* SnHf2O6 [P21/c, monoclinic]: r2SCANh atomic volume 12 Å^3/atom
* anti-Ruddlesden–Popper Ba4As2O [I4/mmm, tetragonal]: r2SCAN ρ 5.14 g/cm³, energy relative to competing phases -27 meV atom⁻¹, cohesive energy 4.16 eV/atom
* PdNi2K3F9 [P4/mmm, tetragonal]: r2SCAN+U formation enthalpy -2.5 eV/atom
* MoNaRbO4 [Pna21, orthorhombic]: r2SCANh calculated minimum direct energy gap 5.94 eV, ρ 3.30 g/cm³, energy relative to competing phases 30 meV atom⁻¹